formula, symmetry, system, theory, remark, result, experiment
MgPt₈, I4/mmm, "(1 1 0) facet, d_slab = 11.7 Å", HISS, doubtful: it includes the strain energy of another functional's geometry, surface energy 2.0 J/m2, -
Ti₃Pt₂NiSi₃, Imm2, "(0 1 0) facet, d_slab = 12.2 Å", DFT-HSE06, -, ionization potential (IP) 4.6 eV, -
K₂Pd₂CoS₄, Fmmm, "(1 1 0) facet, d_slab = 5.3 Å", DFT-r2SCAN, -, ionization potential (IP) 3.4 eV, -
SrAlNbO5, C2/c, "Ti substituting for Nb, 1 in 4", DFT-HSE06, -, theoretical widest band gap in the vicinity of the Fermi level 3.811 eV; theoretical energy gap between occupied and unoccupied states 0.398 eV; total magnetic moment per cell 1 μB; largest on-site spin moment 0.216 μB, -
YRh4Si2, P42/mnm, "Ga substituting for Si, 1 in 8", DFT-HSE06, -, density of states N(E) averaged over approximately EF ± 0.4 eV 0.436 states/eV per atom, -
K₇TaAs₄, Pmn2₁, "neutral vacant K site (Va_{K}) (9-fold site), 24-atom simulation cell", r²SCAN+rVV10, -, total magnetic moment per cell 0.993 μB; largest on-site spin moment 0.178 μB, -
Sc4ZrZn, P4/mmm, -, PET-MAD-S 1.6 (machine-learned potential), -, minimum optical phonon frequency ω_min at the Γ point (imaginary modes negative) 71.50 cm⁻¹, -
ordered Hf₀.₅Ti₁.₅C, P6₃/mmc, "neutral native C interstitial (Cᵢ), 48-atom simulation cell", DFT-HSE06, "doubtful: the cells may differ in a second way, such as a distortion that only some of them made, so their differences needn't come from the stated change", density of states N(E) averaged over approximately EF ± 0.4 eV 0.372 states/eV per atom, -
La₂Ag₃CuSn₄, P4̄m2, "neutral vacant Sn site (Va_{Sn}) (site 1 of 3), pure-element reservoirs, 30-atom supercell", PET-OMAD-S (machine-learned potential), -, energy of formation 1.0 eV, -
IrPtSi, F4̄3m, "Bi on the Si site (Bi_{Si}), substitution level 1/8", DFT-PBEsol, -, ΔE_sub 4.5 eV, -
CePtAl₄Ge₂, R3̄m, "neutral native Al interstitial (Alᵢ), 32-atom simulation cell", DFT-PBEsol, -, maximum atomic displacement in the host lattice 0.187 angstrom, -
Ti3NbC2N2, R3m, -, DFT-PBEsol, -, bulk modulus B 292 GPa, -
Cd₃Tl₂Sb₃, P1̄, "Al on the Cd site (Al_{Cd}) (3-fold site), substitution level 1/12", DFT-HSE06, -, theoretical widest band gap in the vicinity of the Fermi level 0.247 eV; theoretical energy gap between occupied and unoccupied states 0.000 eV, -
geikielite (MgTiO3), R-3, "Lu substituting for Mg, 1 in 8", HISS, -, theoretical widest band gap in the vicinity of the Fermi level 3.473 eV; theoretical energy gap between occupied and unoccupied states 2.781 eV; total magnetic moment per cell 1 μB; largest on-site spin moment 0.738 μB, "undoped MgTiO3 (geikielite, R-3): band gap = 3.7 eV"
Pd₂NiTe₂, Ibam, "(0 1 0) facet, d_slab = 16.9 Å", r²SCAN+rVV10, -, density of states N(E) averaged over approximately EF ± 0.2 eV 0.532 states/eV per atom, -
Hf₂Sn₃S₉Se, Cm, -, DFT (LDA), -, hole effective mass mh* harmonically averaged over directions 0.490 m_0, -